Computed values

With mBEEF, we obtain for the (110) surface of HfFePtAl (F-43m) (8.7 Å film) a vacuum work function of 4.52 eV.

Calculations on a neutral N interstitial in Zr5Sb3P (P63/mcm) (36-atom cell, from the pure elements) with r2SCAN+SOC (remark: doubtful: it includes the strain energy of another functional's geometry) yield a formation energy E_f of 0.45 eV.

With DFT (PBEsol), we obtain for the (101) facet of SrCu4Sn2 intermetallic (I4/mcm) (11.2-Å-thick slab) a vacuum work function of 3.93 eV.

Calculations on the (100) facet of Ta8V intermetallic (I4/mmm) (9.7-Å-thick slab) with optB88-vdW yield an electronic DOS in a window of about ±0.2 eV centered on the Fermi energy of 0.876 states/eV per atom.

With r2SCAN+SOC, we obtain for the (10-10) facet of Hf5MoN6 (hafnium molybdenum nitride) (P-62m) (4.6-Å-thick slab) a calculated energy band gap of 0.00 eV.

Calculations on the (010) facet of Sr3SiCl2 (Immm) (13.2-Å-thick slab) with r2SCAN+D3(BJ) yield a γ_surf of 0.33 J/m^2.

With DFT (r2SCAN), we obtain for a thin (100)-oriented layer of BaGa3Al intermetallic (around 11 angstroms thick, outermost aluminum swapped out for indium) a vacuum work function of 3.62 eV.

Calculations on Tl4In3GaC6 (thallium indium gallium carbide) (Pm) with DFT (r2SCAN) yield an electronic DOS in a window of about ±0.4 eV centered on the Fermi energy of 0.117 states/eV per atom.

Calculations on the (001) facet of LaSe2 (lanthanum selenide) (P2_1/c) (12.6-Å-thick slab) with DFT (r2SCAN) yield an E_vac − E_VBM of 4.94 eV.

With SevenNet-0 (machine-learned potential), we obtain for Sn2SbTeSe3 (C2) a B_0 of 25 GPa.

Calculations on Cr4Ru (I4/m) with MACE-MPA-0 (machine-learned potential) yield a B_0 of 208 GPa.

Calculations on SrYAgSe3 (P21/m) with DFT (PBEsol) yield a cell parameter a of 8.306 Å, a unit-cell edge length b of 4.111 Å, a unit cell dimension c of 9.179 Å, a calculated density of 5.700 g/cm³, a mean nearest-neighbour (NN) spacing of 2.778 Å and a conventional unit-cell parameter β of 104.3 deg.

With SOGGA, we obtain for a bismuth atom occupying a magnesium lattice site in B1 MgSe (1-in-16 replacement) a substitution energy of 3.48 eV.

Calculations on a zinc atom occupying a platinum lattice site in A15 Nb3Pt (1-in-8 replacement) with hybrid DFT (HSE06) yield an electronic DOS in a window of about ±0.4 eV centered on the Fermi energy of 0.735 states/eV per atom.

Calculations on ordered Al0.5Ga0.5N (Cm) with DFT (PBEsol) (remark: doubtful: it relaxed to a cell whose proportions differ from the given one's by over 8%) yield an average volume per atom of 10.9 Å³ per atom.

Calculations on Ga2Al6N6AsP (Cm) with WC (remark: doubtful: it includes the strain energy of another functional's geometry) yield a ΔE_mix vs. Pm GaAl3N3As and Pm GaAl3N3P of 2.009 meV/atom.

Calculations on neutral antisite palladium on the calcium sublattice (10-fold site) in Ca3Pd2 intermetallic (R-3) (supercell of 30 atoms) with DFT (PBEsol) yield an electronic DOS in a window of about ±0.4 eV centered on the Fermi energy of 0.437 states/eV per atom.

With DFT (PBEsol), we obtain for the (110) facet of Ir2AuZn3 intermetallic (P4/mmm) (6.5-Å-thick slab) a calculated energy band gap of 0.00 eV.

Calculations on Y substituting for Sc in K3ScCl6 (R-3) (1 in 4) with hybrid DFT (HSE06) yield a calculated width of the largest electronic gap close to E_F of 5.815 eV and a calculated energy gap between occupied and unoccupied states of 5.815 eV.

With DFT (r2SCAN), we obtain for a (10-10) film of CaSn2 (about 12 Å thick, with Pb for the outermost Sn) (remark: doubtful) a vacuum work function of 4.20 eV.

With r2SCAN+SOC, we obtain for the (10-10) facet of Mg3La3Pd2In intermetallic (P-62m) (19.6-Å-thick slab) (remark: doubtful: it includes the strain energy of another functional's geometry) a γ_surf of 0.99 J/m^2.

Calculations on the neutral palladium vacancy (site 2 of 4) in Fe3Co2Pd4Ni3 intermetallic (Pmm2) (48-site supercell, all Δμ = 0 relative to the elemental phases) with MACE-MPA-0 (machine-learned potential) yield a formation energy E_f of 1.99 eV.

With DFT (r2SCAN), we obtain for ScMn3Rh3P4 (scandium manganese rhodium phosphide) (P-6m2) a magnetic moment per atom of 0.56 μ_B/atom.

With evGW@r2SCAN, we obtain for B substituting for Li in Li2O (Fm-3m) (1 in 32) a calculated width of the largest electronic gap close to E_F of 7.188 eV and a calculated energy gap between occupied and unoccupied states of 7.188 eV. In experiments on undoped Li2O (Fm-3m), the band gap is 8.0 eV (single crystal).